DFT results

| Formula | Space group | Method | Volume [Å³/atom] |
|---|---|---|---|
| Ti₃ZrS₇Se | #156 | r2SCAN+rVV10 | 21 |
| BiIrTi₆ | #200 | HISS | 17 |
| Zn₄MgSe₂STe₂ | #8 | PBEsol | 25 |
| SnGaAlMgAs₄ | #82 | PBE0 | 25 |